Calculated properties

DFT-r2SCAN gives RuCuGa2 [Fm-3m] a cell volume per atom of 13 A^3/atom.
optB88-vdW gives CrTiCN [R3m] (at 7.5 GPa) (remark: doubtful) a cell volume per atom of 9 A^3/atom.